Computed values

La3RhSe2 (Immm, No. 71) | r2SCAN meta-GGA | magnetic moment 0.0 μB per atom
Zr4N (P2/m), (10-2) surface | r2SCAN meta-GGA | surface energy 1.8 J/m²
ZrTa2C2 (R-3m) | r2SCAN meta-GGA | volume 13 Å³ per atom
Pd2Au2Al (I4/mmm, No. 139) | r²SCAN, intrinsic part, bands filled at 300 K | spin Hall conductivity in r2SCAN with the spin along its own flow 40 ħ/e S/cm | spin Hall conductivity in r2SCAN 161 ħ/e S/cm
Y4TeS2 (R-3m) | r²SCAN+rVV10 | shear modulus 36 GPa | Young's modulus 92 GPa
CsAgZrTe3 (Cmc21, No. 36) | r²SCAN+rVV10 | bulk modulus 24 GPa
RbPSe3 (P3121, No. 152) | r²SCAN+rVV10 | shear modulus 8 GPa | Young's modulus 20 GPa
BaZr2O5 (C2/m), temperature: 300 | HSE06 hybrid DFT | lattice thermal conductivity in its best direction at 300 K by the Boltzmann equation in HSE06 2.19 W/(m K) | mean lattice thermal conductivity with one isotope of each element at 300 K by the Boltzmann equation in HSE06 1.64 W/(m K) | share of the heat-carrying phonons' scattering that is by four-phonon collisions at 300 K by the Boltzmann equation in HSE06 18.3 % | free path beyond which half of the heat is carried at 300 K by the Boltzmann equation in HSE06 1.7 nm | lattice thermal conductivity along a at 300 K by the Boltzmann equation in HSE06 1.22 W/(m K) | lattice thermal conductivity along b at 300 K by the Boltzmann equation in HSE06 2.19 W/(m K)